Simulation summary

When Mn substituting for Ni at the Σ7 (321)[-111] symmetric tilt grain boundary in CsCl-type NiAl (substituting on the most compressed Ni site, one solute atom per 0.92 nm²) is calculated with r²SCAN (remark: not checked against measurements), the energy of the segregated solute minus that of the solute on a substitutional site in bulk NiAl is 0.24 eV.